Simulation summary

With optB88-vdW//rev-vdW-DF2, we obtain for the reaction O2* → 2 O* on Ru(10-15) precovered with 0.6 cymene per nm² (1.69 nm² cell, cymene: p-cymene) (remark: the same calculation in rev-vdW-DF2 missed its lab check on clean surfaces' barriers; the search may have missed a lower arrangement of the layer) an E_a,rev (from separately adsorbed products) of 3.59 eV.
Calculations on HI* dissociation into H* and I* on CO-covered Rh(111) (CO coverage 9.9 nm⁻²) (1.01 nm² of surface per periodic cell) with r²SCAN+rVV10//rev-vdW-DF2 (remark: the same calculation in rev-vdW-DF2 missed its lab check on clean surfaces' barriers; the slab's lower magnetic state isn't used) yield an E_a,rev (from separately adsorbed products) of 1.81 eV.
With r²SCAN+rVV10//rev-vdW-DF2, we obtain for the dissociation of adsorbed SiH₂Cl₂ into adsorbed SiH₂Cl and adsorbed Cl on the Si-terminated (111) surface of CoSi₂ precovered with 9.0 Cl per nm² (1.12 nm² of surface per periodic cell) (remark: the same calculation in rev-vdW-DF2 missed its lab check on clean surfaces' barriers; the surface itself rearranges; the layer rearranges into a higher form than its reference, and a lower one may exist; the barrier may be too high, as the path starts above the reactants' lowest state; may include a further rebuilding of the surface) an E_a,rev (from separately adsorbed products) of 1.76 eV.
With RPBE//rev-vdW-DF2, we obtain for the elementary step NH₃* → NH₂* + H* on Ir(111) precovered with 1.9 cyclopentadienyl groups per nm² (1.61 nm² of surface per periodic cell) (remark: the layer rearranges into a lower form than its reference; the layer has a lower arrangement that the search missed) an E_a,rev (from separately adsorbed products) of 0.85 eV.
Calculations on the reaction SiH3CH3* → CH3* + SiH3* on Ni-terminated δ-Ni2Si(100) (axes b < a < c) precovered with 2.9 PF3 per nm² (1.05 nm² cell) with RPBE//rev-vdW-DF2 (remark: the layer rearranges into a higher form than its reference, and a lower one may exist; the barrier may be too high, as the path starts above the reactants' lowest state) yield an E_a,rev (from separately adsorbed products) of 1.24 eV.
Calculations on the reaction SiH4* → SiH3* + H* on Si-terminated tetragonal MoSi2(112) precovered with 16.9 F per nm² (1.24 nm² cell) with r²SCAN+rVV10//rev-vdW-DF2 (remark: the same calculation in rev-vdW-DF2 missed its lab check on clean surfaces' barriers; the surface itself rearranges; the layer rearranges into a higher form than its reference, and a lower one may exist; the layer has a lower arrangement that the search missed; may include a further rebuilding of the surface) yield an E_a,rev (from separately adsorbed products) of 1.19 eV.
Calculations on H* release from Mo((CH₃)₃CN)2(N(CH₃)₂)2* to form Mo((CH₃)₃CN)2(CH₃NCH₂)(N(CH₃)₂)* on Mo(110) bearing a coadsorbed B layer of 24.0 atoms per nm² (1.75 nm² of surface per periodic cell) with RPBE//rev-vdW-DF2 (remark: the search may have missed a lower arrangement of the layer; the products may have a lower form, or attract) yield an E_a,rev (from separately adsorbed products) of 0.58 eV.
Calculations on the step SiH₃CH₃* → SiH₂CH₃* + H* on Cp-precovered CoSi(100) (Co/Si termination, 1.9 Cp nm⁻²) (1.56 nm² of surface per periodic cell) with r²SCAN+rVV10//rev-vdW-DF2 (remark: the same calculation in rev-vdW-DF2 missed its lab check on clean surfaces' barriers; the slab's lower magnetic state isn't used) yield an E_a,rev (from separately adsorbed products) of 0.57 eV and a TS energy vs. gas-phase reactant of -1.28 eV.
Calculations on the surface reaction SiH₂Cl₂_ad → SiHCl₂_ad + H_ad on Si-terminated TaSi₂(10-12) in the presence of 6.5 coadsorbed I per nm² (1.53 nm² of surface per periodic cell) with optB88-vdW//rev-vdW-DF2 (remark: the same calculation in rev-vdW-DF2 missed its lab check on clean surfaces' barriers; the surface itself rearranges; the layer rearranges into a higher form than its reference, and a lower one may exist; an adsorbed state may be short-lived; the barrier may be too high, as the path starts above the reactants' lowest state; the search may have missed a lower arrangement of the layer) yield an E_a,rev (from separately adsorbed products) of 1.94 eV.
With RPBE//rev-vdW-DF2, we obtain for Si₃H₈* → SiH₃SiH₂SiH₂* + H* on CsCl-type RuSi(110), Ru/Si termination, 6.2 CO per nm² precoverage (0.97 nm² of surface per periodic cell) an E_a,rev (from separately adsorbed products) of 0.93 eV, a TS energy vs. gas-phase reactant of 0.86 eV and a transition-state destabilisation relative to the clean surface, both energies referenced to the gas (positive = less stable) of 2.44 eV.
With r²SCAN+rVV10//rev-vdW-DF2, we obtain for the surface reaction CH₂N(a) → HCN(a) + H(a) on the Al termination of θ-CuAl₂(001) in the presence of preadsorbed N (8.2 atoms per nm²) (1.46 nm² of surface per periodic cell) (remark: the same calculation in rev-vdW-DF2 missed its lab check on clean surfaces' barriers; the surface itself rearranges; the layer rearranges into a higher form than its reference, and a lower one may exist; the layer rearranges into a lower form than its reference; the layer has a lower arrangement that the search missed; the search may have missed a lower arrangement of the layer; may include a further rebuilding of the surface) an E_a,rev (from separately adsorbed products) of 0.38 eV.
Calculations on the reaction SiH3Cl* → SiH2Cl* + H* on Si-terminated MnP-type RhSi(011) (axes b < a < c) precovered with 4.4 PF3 per nm² (1.58 nm² of surface per periodic cell) with r²SCAN+rVV10//rev-vdW-DF2 (remark: the same calculation in rev-vdW-DF2 missed its lab check on clean surfaces' barriers; the top lies below the separated reactants or products) yield an E_a,rev (from separately adsorbed products) of 0.75 eV.
With r²SCAN+rVV10//rev-vdW-DF2, we obtain for the reaction H2* → 2 H* on Al-terminated Al3Ta(110) precovered with 21.5 H per nm² (1.4 nm² of surface per periodic cell) (remark: the same calculation in rev-vdW-DF2 missed its lab check on clean surfaces' barriers; the layer rearranges into a higher form than its reference, and a lower one may exist; the barrier may be too high, as the path starts above the reactants' lowest state; the layer is metastable; the products may have a lower form, or attract) an E_a,rev (from separately adsorbed products) of 0.74 eV.
Calculations on the SiH₂I₂* → SiHI₂* + H* step on Si-terminated Mo₃Si(110) at a PF₃ precoverage of 3.7 nm⁻² (1.35 nm² of surface per periodic cell) with rev-vdW-DF2 (remark: this method missed its lab check on clean surfaces' barriers; the layer rearranges into a higher form than its reference, and a lower one may exist; an adsorbed state may be short-lived; the saddle is mainly another motion than the bond's breaking) yield an E_a,rev (from separately adsorbed products) of 0.34 eV.
With r²SCAN+rVV10//rev-vdW-DF2, we obtain for the reaction SiH2Cl2* → SiH2Cl* + Cl* on Si-terminated PtSi(011) (axes b < a < c) precovered with 6.3 Cl per nm² (1.58 nm² cell) (remark: the same calculation in rev-vdW-DF2 missed its lab check on clean surfaces' barriers; the layer rearranges into a higher form than its reference, and a lower one may exist; the surface itself rearranges; the barrier may be too high, as the path starts above the reactants' lowest state) an E_a,rev (from separately adsorbed products) of 1.63 eV.
With RPBE//rev-vdW-DF2, we obtain for the reaction Al(CH3)3* → Al(CH3)2* + CH3* on Al/Ni-terminated NiAl(110) precovered with 7.5 CH3 per nm² (0.94 nm² cell) (remark: the layer rearranges into a higher form than its reference, and a lower one may exist; an adsorbed state may be short-lived; the layer rearranges into a lower form than its reference; the layer has a lower arrangement that the search missed; the barrier may be too high, as the path starts above the reactants' lowest state; the saddle has no imaginary mode on a rigid slab) an E_a,rev (from separately adsorbed products) of 0.98 eV.
With rev-vdW-DF2, we obtain for the reaction HI* → H* + I* on Ni/Si-terminated NiSi(111) precovered with 6.0 I per nm² (1.16 nm² of surface per periodic cell) (remark: this method missed its lab check on clean surfaces' barriers; the surface itself rearranges; the layer rearranges into a higher form than its reference, and a lower one may exist) an E_a,rev (from separately adsorbed products) of 1.10 eV.
Calculations on the reaction SiH2Cl2* → SiHCl2* + H* on Si-terminated IrSi(011) (axes b < a < c) precovered with 7.6 Si per nm² (1.57 nm² cell) with rev-vdW-DF2 (remark: this method missed its lab check on clean surfaces' barriers; a pose with a barely broken bond is lower; an adsorbed state may be short-lived) yield an E_a,rev (from separately adsorbed products) of 1.12 eV.
Calculations on the surface reaction SiH₂I₂_ad → SiHI₂_ad + H_ad on Si-terminated NiSi₂(111) in the presence of 8.7 coadsorbed Cl per nm² (1.15 nm² of surface per periodic cell) with rev-vdW-DF2 (remark: this method missed its lab check on clean surfaces' barriers; the surface itself rearranges; an adsorbed state may be short-lived; the layer rearranges into a higher form than its reference, and a lower one may exist) yield an E_a,rev (from separately adsorbed products) of 1.08 eV.
Calculations on Si₃H₈* → SiH₃SiH₂* + SiH₃* on Si-terminated NbSi₂(10-12) with 3.9 N(CH₃)₂ nm⁻² preadsorbed (1.53 nm² of surface per periodic cell) with rev-vdW-DF2 (remark: this method missed its lab check on clean surfaces' barriers; the surface itself rearranges; the layer rearranges into a higher form than its reference, and a lower one may exist; an adsorbed state may be short-lived; only an estimate, as no saddle converged) yield an E_a,rev (from separately adsorbed products) of 1.63 eV.
With RPBE//rev-vdW-DF2, we obtain for the elementary step SiHCl₃* → SiHCl₂* + Cl* on the Si termination of tetragonal WSi₂(112) at 6.4 nm⁻² Br precoverage (1.24 nm² of surface per periodic cell) (remark: the surface itself rearranges; the layer rearranges into a higher form than its reference, and a lower one may exist; the layer has a lower arrangement that the search missed; the barrier may be too high, as the path starts above the reactants' lowest state) an E_a,rev (from separately adsorbed products) of 1.65 eV.
With optB88-vdW//rev-vdW-DF2, we obtain for the elementary step *SiH₃Cl → *SiH₂Cl + *H on Si-terminated C54-TiSi₂(111) in the presence of 1.7 preadsorbed C₆H₆ per nm² (1.82 nm² of surface per periodic cell) (remark: the same calculation in rev-vdW-DF2 missed its lab check on clean surfaces' barriers) an E_a,rev (from separately adsorbed products) of 0.54 eV and a TS energy vs. gas-phase reactant of -0.50 eV.
Calculations on the reaction AlH(CH3)2* → AlH(CH3)* + CH3* on Al-terminated RuAl(100) precovered with 1.9 dmbd per nm² (1.61 nm² cell, dmbd: 2,3-dimethylbutadiene) with r²SCAN+rVV10//rev-vdW-DF2 (remark: the same calculation in rev-vdW-DF2 missed its lab check on clean surfaces' barriers; the program warned about an electronic state) yield an E_a,rev (from separately adsorbed products) of 0.79 eV.
With optB88-vdW//rev-vdW-DF2, we obtain for the reaction IrCl* → Ir* + Cl* on Al/Ir-terminated IrAl(110) precovered with 6.8 Al(CH3) per nm² (1.02 nm² cell) (remark: the same calculation in rev-vdW-DF2 missed its lab check on clean surfaces' barriers; the layer rearranges into a higher form than its reference, and a lower one may exist; an adsorbed state may be short-lived; only an estimate, as no saddle converged) an E_a,rev (from separately adsorbed products) of 0.10 eV.